Simulation summary

r2SCAN+rVV10 with HSE06 band edges run on 1T-TaS₂/ML SnSe contact (remark: this method failed a lab check: a barrier's change between two contacts, against spectra) finished: electron barrier height = 1.45 eV, hole barrier height = 0.0921 eV
r2SCAN+rVV10 with HSE06 band edges run on Pd(001) in contact with LaAlO₃(101̄0) (rhombohedral perovskite structure) finished: electron barrier height = 2.55 eV
r2SCAN with HSE06 band edges run on Ni₂Si on an InAlAs₂(001) substrate (remark: this method failed a lab check: a barrier's change between two contacts on one III–V crystal; this method failed a lab check: a barrier's change between two nitrides or other such compounds on Si or Ge) finished: electron barrier height = 0.642 eV, hole barrier height = 0.719 eV
r2SCAN+rVV10 with HSE06 band edges run on body-centered cubic Nb(110)/orthorhombic Al₄CO₄(110) interface, lattice match 2 (remark: this method failed a lab check: a barrier's change between two metals on one substrate) finished: electron barrier height = 2.07 eV, hole barrier height = 3.14 eV
r2SCAN+rVV10 with HSE06 band edges run on Fm-3m DyH2(111) on Fm-3m SrO(100) (remark: this method failed a lab check: a barrier's change between two metals on one substrate; 4f levels left out) finished: electron barrier height = 1.28 eV, hole barrier height = 3.50 eV
r2SCAN+rVV10 with HSE06 band edges run on Mo(100)/ML GaS contact (remark: the sheet didn't stay whole; this method failed a lab check: a barrier's change between two contacts, against spectra) finished: electron barrier height = 1.35 eV, hole barrier height = 1.92 eV
r2SCAN+rVV10 with HSE06 band edges run on I4/mmm ZrAl3(001) on P63mc BeO(10-10) (remark: this method failed a lab check: a barrier's change between two metals on one substrate) finished: electron barrier height = 4.56 eV, hole barrier height = 5.03 eV
r2SCAN+rVV10 with HSE06 band edges run on orthorhombic PtGe(011)/monoclinic Ta₂O₅(100) interface (remark: this method failed a lab check: a barrier's change between two metals on one substrate) finished: electron barrier height = 0.538 eV, hole barrier height = 4.15 eV
r2SCAN+rVV10 with HSE06 band edges run on hexagonal C(0001)/monoclinic HfSe₃(001) interface (remark: this method failed a lab check: a barrier's change between two metals on one substrate) finished: electron barrier height = 0.298 eV, hole barrier height = 0.529 eV
r2SCAN+rVV10 with HSE06 band edges run on hexagonal YCu₅(112̄1)/cubic CdTe(110) interface (remark: this method failed a lab check: a barrier's change between two metals on one substrate) finished: electron barrier height = 0.0929 eV, hole barrier height = 1.20 eV
r2SCAN with HSE06 band edges run on Os on an InAlAs₂(001) substrate (remark: this method failed a lab check: a barrier's change between two contacts on one III–V crystal; this method failed a lab check: a barrier's change between two nitrides or other such compounds on Si or Ge) finished: electron barrier height = 0.606 eV, hole barrier height = 0.754 eV
r2SCAN+rVV10 with HSE06 band edges run on C49 HfGe₂(010)/tetragonal Sr₂TiO₄(001) interface (remark: this method failed a lab check: a barrier's change between two metals on one substrate) finished: electron barrier height = -0.143 eV, hole barrier height = 3.68 eV
r2SCAN+rVV10 with HSE06 band edges run on tetragonal Hf₂Ge(101)/cubic GaP(110) interface (remark: this method failed a lab check: a barrier's change between two metals on one substrate) finished: electron barrier height = 1.30 eV, hole barrier height = 0.912 eV
r2SCAN with HSE06 band edges run on Ti on a CdS(101̄0) substrate (remark: this method failed a lab check: a barrier's change between two contacts on one III–V crystal; this method failed a lab check: a barrier's change between two nitrides or other such compounds on Si or Ge) finished: electron barrier height = 0.0803 eV, hole barrier height = 2.08 eV; vs observed: Ti on CdS: Schottky barrier for electrons = 0.84 eV (300 K)
r2SCAN with HSE06 band edges run on Ta on GaP(110) (remark: this method failed a lab check: a barrier's change between two contacts on one III–V crystal; this method failed a lab check: a barrier's change between two nitrides or other such compounds on Si or Ge) finished: electron barrier height = 1.45 eV, hole barrier height = 0.784 eV
r2SCAN+rVV10 with HSE06 band edges run on face-centered cubic Al(110)/rhombohedral LaCuO₂(112̄0) interface, lattice match 3 (remark: this method failed a lab check: a barrier's change between two metals on one substrate) finished: electron barrier height = 0.988 eV, hole barrier height = 2.83 eV